{"compound": "Si0.5Ge0.5(100)(2×1) surface with one hydrogen atom bonded to each end of every dimer", "system": "C atom (in C6H18N3Sn; bonded to 3 H and N; one of 6 alike) of reacted Sn(NMe2)4 (split into C6H18N3Sn (on Ge) and C2H6N (on Si)), coverage 0.82 × 10¹⁴ cm⁻²", "method": "r²SCAN on r²SCAN+rVV10 geometries", "remark": "one random arrangement of the alloy; other products may be lower", "Bader atomic charge q(C) in the electronic ground state [e]": 0.36, "QTAIM charge of C in the presence of the core hole, including the hole's charge [e]": -0.78, "adsorbate Bader electron gain in the core-hole state (overstates charge transfer)": 0.21, "CLS_max − CLS_min for C 1s over like atoms (initial state) [eV]": 0.23}
{"compound": "HfO2:Ca (Pca2₁, 3.12% cation-site substitution, 1.56% of O sites vacant for charge balance)", "system": "0% biaxially strained (001) film, disorder represented by a single Hf31CaO63 SQS, concerted polarization flip along the tetragonal pathway", "method": "HSE06 on r²SCAN+rVV10 geometries", "remark": "not checked against measurements", "energy barrier to polarisation reversal, ΔEb [meV per formula unit]": 64.3}
{"compound": "amorphous InGaZnO4 of low density (4.75 g/cm³)", "system": "In atom (bonded to 4 O and 1 H; to 5 O without the defect; 1.84 Å from the defect) at an O vacancy holding two H (charge 0; as two H on metals; the missing O was bonded to 2 In and 1 Zn; nearest metals In at 2.1 Å, In at 2.5 Å, Zn at 2.5 Å, Zn at 2.6 Å and Zn at 3.7 Å)", "method": "r2SCAN meta-GGA", "remark": "not checked against measurements; a learned potential made the glass; with the core hole its sign may differ", "initial-state In 1s binding energy relative to the average for indium in the defect-free film [eV]": 0.10, "ΔEB(In 1s, initial state) with respect to the same site in the defect-free cell [eV]": 0.00}
{"compound": "BH2 on the (111) surface of nickel", "method": "rev-vdW-DF2", "adsorbate net charge from Bader charge analysis [e]": -0.08, "ΔΦ (after minus before adsorption) at one adsorbate per 0.85 nm² [eV]": -0.02, "wavenumber of the stiffest harmonic adsorbate mode [cm⁻¹]": 2525}
{"compound": "methylated amorphous SiO2 (a model of SiOCH), with 2.8 Si-CH3 and 1.4 OH per nm²", "system": "reaction O-H* + TiBr4 → O-TiBr3* + HBr, 1.45 nm² cell, gas at 10 Pa", "method": "transition-state theory on HSE06-D3(BJ)//r²SCAN+rVV10", "remark": "r2SCAN+rVV10 missed its lab check on sticking probabilities; one patch of a glass that a learned potential made; the slab may have a lower form", "lg(r_net / s⁻¹) per site, competing pathways excluded, T = 150 °C": 2.4, "lg(r_net / s⁻¹) per site, competing pathways excluded, T = 250 °C": 1.8, "lg(r_net / s⁻¹) per site, competing pathways excluded, T = 350 °C": 1.4, "lg(r_net / s⁻¹) per site, competing pathways excluded, T = 450 °C": 1.1}
{"compound": "aqueous cleavage of the Sn-O bond of Sn(OH)3-OSn(OH)3 (a cluster model of SnO2) by oxalic acid", "system": "3 extra explicit H2O, [etchant] = 1 M, incoming ligand coordinates to the metal first", "method": "ωB97M-V/SMD//B3LYP-D4", "remark": "this method missed its lab check; includes the metal's uptake of water; the metal may hold too few waters; forms with a further bridge, which can be much lower, were left out", "electronic energy of the third intermediate relative to the separated reactants (with the bond whole and a new group other than water on the metal) [kJ/mol]": -239.5, "electronic energy change from the isolated reactants to the product complex [kJ mol⁻¹]": -192.6}
{"compound": "YAG (Y3Al5O12)", "system": "substitutional As impurity at the O site", "method": "HSE06 hybrid DFT", "remark": "the host's gap may be too narrow; not checked against measurements", "(+3/+1) charge transition level above the VBM [eV]": 3.00, "(+3/+1) charge transition level below the CBM [eV]": 3.29, "(+1/0) charge transition level above the VBM [eV]": 3.65, "(+1/0) charge transition level below the CBM [eV]": 2.64, "(0/−1) charge transition level above the VBM [eV]": 3.94, "(0/−1) charge transition level below the CBM [eV]": 2.36}
{"compound": "AlN", "space_group": "P63mc", "system": "slip by 1/3[-12-10] on (10-10), between atomic planes 1.79 Å apart, with 10×10²⁰ free holes per cm³", "method": "r2SCAN meta-GGA", "Burgers vector magnitude of the slip [Å]": 3.107}
{"compound": "LiCo6Ge6", "space_group": "P6/mmm, hexagonal", "system": "r2SCAN-optimized geometry", "method": "GGA-PBEsol", "G/A (ballistic) across (0001) [×10¹⁵ S/m²]": 0.795, "G/A (ballistic) across (10-10) [×10¹⁵ S/m²]": 0.273, "G/A (ballistic) across (11-20) [×10¹⁵ S/m²]": 0.275, "G/A (ballistic) across (10-11) [×10¹⁵ S/m²]": 0.483}
{"compound": "amorphous oxide with a metal composition of In:Ga:Zn = 3:1:1", "system": "O atom (bonded to 2 In, 1 Ga and 1 Zn at 1.89 to 2.29 Å), defect-free quenched configuration #4", "method": "r²SCAN with semicore states", "remark": "such values missed their lab check; a learned potential made the glass", "nuclear quadrupole coupling constant C_Q of ¹⁷O [MHz]": 2.45}
{"compound": "Ru(0001)-(2×2) with 0.25 ML of O in hcp sites", "system": "surface Ru atom (bonded to O and 9 Ru, and to 2 C of the adsorbate; 0.9 Å below the adsorbate-free surface's top heavy atom) beside the adsorbed product of the step Ru(dmbd)(CO)3 → Ru(dmbd)(CO)2* + CO* (dmbd = 2,3-dimethylbutadiene), coverage 0.99 × 10¹⁴ cm⁻²", "method": "RPBE ΔSCF on r²SCAN+rVV10 geometries", "remark": "its lab check passed, but had no case like this; the product may have lower forms", "Ru 3d5/2 binding energy (referenced to the Fermi level, calibrated to one measured line) [eV]": 280.26, "Ru 3d5/2 core-level shift with respect to the substrate line [eV]": 0.26}
{"compound": "β-Ga2O3", "space_group": "C2/m", "system": "C on O's site next to C on O's site, in its lowest form at each charge", "method": "DD-r²SCAN", "remark": "not checked against measurements", "algebraically smallest eigenvalue of Pij, the elastic dipole tensor, in the +2 charge state with EF at the valence-band edge (positive if the crystal expands) [eV]": 3.1, "elastic dipole tensor, middle principal component, q = +2, EF at VBM, positive if the defect expands the lattice [eV]": 12.8, "P_max(q = +2, EF = E_VBM), largest eigenvalue of the elastic dipole tensor (positive = expansion) [eV]": 20.4}
{"compound": "Co", "space_group": "P63/mmc, hexagonal", "system": "self-supporting film (orientation (0001), thickness 1.78 nm), at 300 K, for charge transport in the [11-20] direction in a slab of 9 atomic planes", "method": "r²SCAN on rescaled PBEsol geometries", "remark": "not checked against measurements", "width-normalised ballistic conductance for a chemical potential shift of -0.2 eV [G₀/nm]": 22.6, "width-normalised ballistic conductance for a chemical potential shift of -0.1 eV [G₀/nm]": 23.6, "width-normalised ballistic conductance for a chemical potential shift of +0.1 eV [G₀/nm]": 25.6, "width-normalised ballistic conductance for a chemical potential shift of +0.2 eV [G₀/nm]": 25.5}
{"compound": "atomic O/NiO(100), clean surface", "system": "coverage of 0.73 × 10¹⁴ cm⁻²", "method": "r²SCAN+rVV10", "remark": "no Hubbard U", "shortest O_ads–Ni_surf bond distance [Å]": 1.68}
{"compound": "unsupported 2-cation-layer Hf0.5Zr0.5O2 (001) slab cleaved from the tetragonal P42/nmc phase", "system": "indexing cell: 3.6 × 3.6 × 5.2 Å, ordering: alternate Hf/Zr planes, surfaces: bare, symmetry: constrained", "method": "HSE06 on r²SCAN+rVV10 geometries", "remark": "not checked against measurements; keeps its phase only while its symmetry is held; the k-mesh can miss a band edge", "VBM depth below the mean vacuum level of the two faces [eV]": 8.28, "average electron affinity (EA) of the top and bottom surfaces [eV]": 2.84, "theoretical energy gap (counting any surface states) [eV]": 5.44}
{"compound": "Nb-doped 2H-MoTe2 (P63/mmc, 12.5% of Mo sites substituted, 1.6×10²¹ cm⁻³)", "system": "layered crystal in bulk form, neutral dopant superlattice, r2SCAN+rVV10 cell parameters of the undoped host, SOC excluded", "method": "r²SCAN on r²SCAN+rVV10 geometries", "remark": "not checked against measurements; the sampled k-points may miss some valleys", "depth of the Fermi level below the VBM (pristine host, same hole density, compensating jellium) [eV]": 0.228}